crystal; symmetry; system; theory; remark; result
Pt_5 cluster adsorbed on Mo(110); -; unreacted with the surface; r2SCAN+rVV10; this method missed its lab check; energy of the heaped or upright form less the flat-lying form 2.36 eV
amorphous Al2O3 surface with F at an areal density of 7.2 atoms/nm²; -; O atom (bonded to C) of intact adsorbed CO, adsorbed at a surface density of 0.90 × 10¹⁴ per cm²; r2SCAN ΔSCF on r2SCAN+rVV10 geometries; "its lab check passed, but had no case like this; one small patch, and a learned potential made the glass; the surface is metastable, as it has a lower form; less sure, as electrons probably drifted into a level that the hole pulls down"; "core-level O 1s binding energy (from the vacuum level of the adsorbate-free surface, calibrated to one measured line) 542.79 eV; core-level O 1s binding-energy shift (relative to the substrate's own line) 5.07 eV; final-state (screening) part of the O 1s shift (relative to the substrate's own line) 1.01 eV"
the asymmetric 72° grain boundary (13 -9 -4 1)/(-12 5 7 9) in hcp Ru; -; -; GGA-PBEsol; not checked against measurements; grain boundary energy 2.23 J/m²
parallel-stacked bilayer MoSe2 in AbA BcB registry; -; εxx = εyy = -4%, atomic planes listed from the bottom, A/B/C for anions and a/b/c for cations; rev-vdW-DF2; not checked against measurements; "electrostatic potential step (vacuum above minus below) -37.9 mV; interlayer shear mode of rigid layers 16.6 cm-1; interlayer breathing mode of rigid layers 28.8 cm-1; splitting of the top two valence bands at K 41 meV; mean electrostatic potential at the upper layer's atoms minus the lower's -34.9 mV"
AlNi; No. 221; substitutional Sc on the Ni sublattice at an anti-phase boundary on (110), shift vector 1/2[1-11], laterally offset from the ideal fault structure; r²SCAN; -; "distance from Sc to its nearest atom (on the site nearest the fault plane) 2.556 Å; Bader charge of Sc (far from the fault) 1.27 e; distance from Sc to its nearest atom (far from the fault) 2.656 Å; relaxation volume (far from the fault) 14.2 Å³"
gas-phase formation of Pt(CH3O)Cl(CO)2 and HCl from PtCl2(CO)2 and CH3OH by protonolysis; -; -; r2SCAN-D4//ωB97X-D3(BJ); the same calculation in ωB97M-V missed its lab check on transition metals' reaction enthalpies; reaction enthalpy at 298 K 64.2 kJ/mol
Au; No. 225; -; RPBE on rescaled r2SCAN geometries; -; bulk density of states at the Fermi level 0.295 states/(eV atom)
β-Si3N4(0001) with 6.0 NH2 and 6.0 NH per nm²; -; band of the scissor of NH2 bonded to Si (2 modes per cell) at the reacting site before the step N-H* + SiMe2(NMe2)2 → N-SiMe(NMe2)2* + CH4, 1.5 nm² cell; rev-vdW-DF2; not checked against measurements; infrared intensity (per cell, field normal to the surface) 57 km/mol
m-HfO2; -; interstitial C atom, net spin moment: 1 μB for charge +1, 0 μB for charge 0; r2SCAN + one-dimensional multiphonon theory with HSE06 coupling; "near or past the s-wave limit, so it only shows fast capture; such values missed their lab check badly, and real capture can be far faster"; direct multiphonon capture cross-section at 300 K (electron capture at charge +1) 4.3e-14 cm²
single interstitial Ru atom in a-Ta2O5; -; +1 charge state, Fermi level at the middle of the gap, averaged over supercells using the most stable site in each; r2SCAN+rVV10 on r2SCAN geometries; "not checked against measurements; a learned potential made the glass"; "solution energy (against bulk Ru) 1.65 eV; solution energy (against a free Ru atom) -5.02 eV"
Ga2O3 in the amorphous phase; -; "O atom (bonded to 4 Ga; 2.65 Å from the defect) at interstitial H (charge -1; as H on metal; nearest metals Ga at 1.6 Å, Ga at 2.0 Å, Ga at 2.7 Å, Ga at 2.8 Å and Ga at 3.2 Å)"; HSE06 on r2SCAN geometries; "such values missed their lab check; a learned potential made the glass; usually not the lowest form at this charge; the sign means little, as η is near 1"; quadrupole coupling C_Q of ¹⁷O -2.99 MHz
gas-phase dissociative ionization e⁻ + AlCpH → AlCp⁺ + H + 2 e⁻; -; -; B2GP-PLYP-D3(BJ)//ωB97X-D3(BJ); not checked against measurements; thermochemical threshold energy at 0 K 8.67 eV
CuAu-ordered Ga0.5Al0.5As; -; Bi atom occupying a Ga lattice site, chemically ordered alloy; r2SCAN with HSE06 band edges; a charge may not be stable; highest stable charge 2 e
SiBCN glass (H atomic fraction 8%, model stoichiometry Si28B24N54C8H10); -; one Kr atom, most favorable site in one cell, center to nearest glass atom 2.6 Å before insertion, shortest contact after insertion 2.64 Å for Kr–H; PBE0-D3(BJ) on r2SCAN+rVV10 geometries; "not checked against measurements; the glass is a bond-switching model"; solution energy (from the free gas, negative if bound) -0.06 eV
hexafluorobutadiene adsorbed on bare rutile TiO2(110); -; adsorbed without dissociation, 0.87/nm²; HSE06-D3//r2SCAN+rVV10; "not checked against measurements; the program warned about an electronic state; the gap nearly closes, so it's sensitive to the cell and method; depends on the slab's thickness"; adsorption energy (negative if bound) -0.86 eV
the gas-phase dissociation PH(OH)⁺ → P(OH)⁺ + H; -; -; ωB97M-V//ωB97X-D3(BJ); not checked against measurements; dissociation energy at 0 K 3.23 eV
cleavage of the Rh(CO)–PH3 bond in gas-phase Rh(CO)(PH3); -; -; CCSD(T)//ωB97X-D3(BJ); not checked against measurements; bond dissociation energy at 0 K 1.46 eV
(Zn, W) co-doped rutile TiO2 with 1 Zn and 1 W on Ti sites in 8 formula units; -; lowest-energy configuration found, relaxed to zero stress, space group Cm, parent rutile axes with a ≤ b; LDA; "not checked against measurements; functionals give different space groups"; "lattice constant a 4.580 Å; lattice constant b 4.580 Å; lattice constant c 2.943 Å; volume per formula unit 30.86 Å³; largest deviation of a cell angle from 90° 0.7 degrees"
InGaZnO4 in the amorphous phase; -; In atom (bonded to 6 O at 2.11 to 2.28 Å), melt-quench model no. 5, without defects; HSE06 on r2SCAN geometries; "such values missed their lab check, which had only other elements; a learned potential made the glass"; quadrupole coupling C_Q of ¹¹⁵In -154 MHz
Al; Fm-3m; free-standing 0.55 nm diameter [100] nanowire, 6 atoms per repeat, 300 K, current along the wire; r²SCAN; "not checked against measurements; partly reconstructed from the ideal cut"; "ballistic conductance 5.00 G₀; ballistic conductance per cross-sectional area 1.62 ×10¹⁵ S/m²; ratio to the bulk's ballistic conductance per area 1.10; ratio to the bulk's conductivity (at the same constant relaxation time) 1.07"
amorphous In-Zn oxide (In:Zn = 5:1); -; "Zn atom (bonded to 5 O; 2.40 Å from the defect) at an O vacancy holding two H (charge +2; as one H on metal and a hydroxyl; the missing O was bonded to 4 In and 1 Zn; nearest metals Zn at 2.0 Å, In at 2.3 Å, In at 2.6 Å, In at 2.7 Å and In at 2.8 Å)"; HSE06 on r2SCAN geometries; "such values missed their lab check; a learned potential made the glass"; quadrupole coupling C_Q of ⁶⁷Zn 22.3 MHz
Cl in fcc Rh (at the Σ3 (112)[1-10] STGB); -; segregant areal density 1.41 nm^-2; GGA-PBEsol; the same calculation in r2SCAN missed its lab check; segregation energy from its most stable site in bulk Rh (negative if bound) (most stable site) -1.12 eV
the gas-phase dissociative ionization e⁻ + Pt(C2H4)(CO)2 → Pt(C2H4)(CO)⁺ + CO + 2 e⁻; -; -; B2GP-PLYP-D3(BJ)//ωB97X-D3(BJ); not checked against measurements; thermochemical threshold energy at 0 K 9.87 eV
aqueous cleavage of the Sn-O bond of Sn(OH)3-OGa(OH)2(H2O) (a cluster model of an oxide of In, Ga, Zn or Sn, such as IGZO or ITO) by HF; -; 3 additional explicit water molecules, 1 M etchant, pathway in which the metal first binds the incoming group; B3LYP-D4/C-PCM; "this method missed its lab check; the metal has fewer neighbors than in many solids, so may react far more easily than its film; the metal may hold too few waters; ωB97M-V's barriers on metals are below measured ones; forms with a further bridge, which can be much lower, were left out"; Gibbs energy rise at 25 °C (between the two points that set ωB97M-V's barrier) 50.3 kJ/mol
formation of CoH(CH3)(CO)2(NO) from Co(CO)2(NO) and CH4 by gas-phase oxidative addition; -; -; PW6B95-D3(BJ)//ωB97X-D3(BJ); "the same calculation in ωB97M-V missed its lab check on activation energies; spin-contaminated"; activation enthalpy at 298 K (from separated reactants, singlet path) 134.9 kJ/mol
methyl-functionalized amorphous SiO2 (model of SiOCH) with 2.8 Si-CH3/nm² and 1.4 OH/nm²; -; reaction OH* + ethanedithiol → C2H5S2* + H2O (ethanedithiol = 1,2-ethanedithiol), 10 Pa gas pressure, 1.45 nm² cell; transition-state theory on optB88-vdW//r2SCAN+rVV10; "r2SCAN+rVV10 missed its lab check on sticking probabilities; a lower path may exist; one patch of a glass that a learned potential made; the slab may have a lower form; with estimated vibrations"; "log10 of the net rate per site in s⁻¹, ignoring competing reactions (150 °C) -10.9; log10 of the net rate per site in s⁻¹, ignoring competing reactions (250 °C) -8.9; log10 of the net rate per site in s⁻¹, ignoring competing reactions (350 °C) -7.5; log10 of the net rate per site in s⁻¹, ignoring competing reactions (450 °C) -6.5"
amorphous mixed oxide of indium, gallium and zinc in the atomic proportions 3:1:2; -; "O vacancy (charge +1; the missing O was bonded to 3 In; nearest metals In at 2.1 Å, In at 2.3 Å, In at 3.0 Å, Zn at 3.4 Å and Zn at 3.4 Å)"; HSE; "not checked against measurements; a learned potential made the glass; it may ionize in a larger cell"; energy relative to the mean of the two neighbouring charge states (positive if this form is never stable) 0.73 eV
surface-bound SiH on silicon-terminated TaSi2(10-12); -; -; rev-vdW-DF2; -; "shortest bond from adsorbate Si to surface Si 2.43 Å; shortest bond from adsorbate Si to surface Ta 2.68 Å; Si-H bond length within the adsorbate 1.50 Å"
clean W(110) surface; -; "C atom (in C4H10AlO; bonded to H, O and 2 C) of reacted AlMe2(OiPr) (split into C4H10AlO (on W) and CH3 (on W)), adsorbed at a surface density of 0.88 × 10¹⁴ per cm²"; r2SCAN ΔSCF on r2SCAN+rVV10 geometries; "not checked against measurements; other products may be lower"; "core-level C 1s binding-energy shift (relative to C bonded to H, O and 2 C in gaseous AlMe2(OiPr), after adding the adsorbate-free surface's work function) -0.38 eV; initial-state part of the C 1s shift (relative to C bonded to H, O and 2 C in gaseous AlMe2(OiPr), after adding the adsorbate-free surface's work function) 1.69 eV; final-state (screening) part of the C 1s shift (relative to C bonded to H, O and 2 C in gaseous AlMe2(OiPr), after adding the adsorbate-free surface's work function) -2.07 eV"
In3Mg; No. 221; r2SCAN-relaxed structure; PBEsol + Boltzmann transport with a constant relaxation time; "the same calculation in r2SCAN missed its lab check on Hall coefficients for a constant mean free path; the mean Hall coefficient's sign depends on the scattering that is assumed"; ordinary weak-field Hall coefficient at 295 K (negative if electron-like) -0.132 ×10⁻¹⁰ m³/C
the reaction Ir(CH2CHCH)(CO)3* → Ir(CO)3* + CH2CHCH* on Ir(111); -; -; harmonic transition-state theory on RPBE//rev-vdW-DF2; -; "log10 of the forward rate constant in s⁻¹ (200 °C) 13.0; log10 of the forward rate constant in s⁻¹ (300 °C) 13.1; log10 of the forward rate constant in s⁻¹ (400 °C) 13.1; log10 of the backward rate constant in s⁻¹ (300 °C, per site at unit coverages) 5.2"
alpha-Ge; -; pair made of an interstitial F atom and a lattice vacancy, net spin moment: 2 μB for charge -1, 1 μB for charge -2; r²SCAN; "the spin is unsure; a lower electronic state was found; such values missed their lab check"; "relaxation energy (charge -1, from the geometry of charge -2) 0.10 eV; Huang Rhys factor (charge -1, from the geometry of charge -2) 11; effective phonon energy (charge -1, along the -1/-2 configuration coordinate) 9 meV; relaxation energy (charge -2, from the geometry of charge -1) 0.10 eV; Huang Rhys factor (charge -2, from the geometry of charge -1) 11; effective phonon energy (charge -2, along the -1/-2 configuration coordinate) 9 meV"